Simulation summary

r2SCAN meta-GGA predicts that Hg2Mn3S2Te3 [R3m] (remark: not the ground state) has a formation energy of -0.5 eV per atom.
HSE06 hybrid DFT gives Ta₂GaC [R3̄m] a calculated energy gap of 0.0 eV.